Simulation summary

cubic Ca₃CdSe₄ (Pm3̄m)
functional: r2SCAN+rVV10
magnetic moment per atom: 0.00 Bohr magnetons per atom

orthorhombic CsRh₃O₆ (Cmcm)
functional: DFT-r2SCAN
remark: the magnetic order is undecided
magnetic moment per atom: 0.06 Bohr magnetons per atom

hexagonal Ba₃Ca₂Bi₃ (P6₃/mcm)
functional: r2SCAN+rVV10
magnetic moment per atom: 0.12 Bohr magnetons per atom

trigonal MgZn₂Te₂Se (P3m1)
functional: DFT-r2SCAN
magnetic moment per atom: 0.00 Bohr magnetons per atom

monoclinic SrHf₆N₄S₄ (P2/m)
functional: DFT-r2SCAN
magnetic moment per atom: 0.00 Bohr magnetons per atom

tetragonal SmPt₂Ge₂ (P4/nmm)
functional: DFT-r2SCAN
remark: 4f moments left out
magnetic moment per atom: 0.00 Bohr magnetons per atom

monoclinic Au₂SiO₃ (C2/c)
functional: DFT-r2SCAN
magnetic moment per atom: 0.00 Bohr magnetons per atom

rock-salt chromium monocarbide
functional: DFT-r2SCAN
magnetic moment per atom: 0.94 Bohr magnetons per atom

rhombohedral Os₅Si₄ (R3̄m)
functional: DFT-r2SCAN
magnetic moment per atom: 0.00 Bohr magnetons per atom

RbBa4O4 (I4/mmm)
functional: DFT-r2SCAN
remark: the magnetic order is undecided
magnetic moment per atom: 0.04 Bohr magnetons per atom

Sc2AuB3 (P-3m1)
functional: DFT-r2SCAN
magnetic moment per atom: 0.00 Bohr magnetons per atom

trigonal Mg₂Ti₃Ga₂C₂ (P3̄m1)
functional: DFT-r2SCAN
magnetic moment per atom: 0.00 Bohr magnetons per atom

Sc2Ti6N7 (Fm-3m)
functional: DFT-r2SCAN
magnetic moment per atom: 0.00 Bohr magnetons per atom

monoclinic Rb₂BiInS₄ (P2/c)
functional: r2SCAN+rVV10
magnetic moment per atom: 0.00 Bohr magnetons per atom

ScPb (I41/amd)
functional: DFT-r2SCAN
magnetic moment per atom: 0.00 Bohr magnetons per atom

Sc3ZrN (Pm-3m)
functional: DFT-r2SCAN
magnetic moment per atom: 0.00 Bohr magnetons per atom

monoclinic U₃V₂O₁₁(SeO₄)₃ (C2)
functional: r2SCAN+rVV10
magnetic moment per atom: 0.00 Bohr magnetons per atom

monoclinic SrY₁₁Zn₂S₁₀ (C2/m)
functional: DFT-r2SCAN
magnetic moment per atom: 0.00 Bohr magnetons per atom

rhombohedral Be₂₇PoS₂₆ (R3m)
functional: DFT-r2SCAN
magnetic moment per atom: 0.00 Bohr magnetons per atom

Sr2Sc5O9 (C2/m)
functional: DFT-r2SCAN
magnetic moment per atom: 0.00 Bohr magnetons per atom

chromium germanium carbide MAX phase
functional: DFT-r2SCAN
magnetic moment per atom: 0.00 Bohr magnetons per atom

monoclinic BaHgCd₂GeS₆ (Cc)
functional: DFT-HSE06
magnetic moment per atom: 0.00 Bohr magnetons per atom

cubic Th₃Pd₂₀Ge₆ (Fm3̄m)
functional: DFT-r2SCAN
magnetic moment per atom: 0.00 Bohr magnetons per atom

cubic MgPt₂Al (Fm3̄m)
functional: DFT-r2SCAN
magnetic moment per atom: 0.00 Bohr magnetons per atom